{"formula": "4H-SiC", "sg": "P63mc", "case": "Al on Si's site next to interstitial O, in its lowest form at each charge", "xc": "HSE", "remark": "not checked against measurements", "lowest eigenvalue of the elastic dipole tensor in charge state -1, with the Fermi level at the VBM (positive for lattice expansion) [eV]": 10.5, "intermediate principal value of the force dipole tensor (elastic dipole, positive for dilation of the crystal) in the -1 charge state, EF at the valence band top [eV]": 11.8, "largest principal value of the elastic dipole tensor in charge state -1 with the Fermi level at the VBM (positive for lattice expansion) [eV]": 37.5}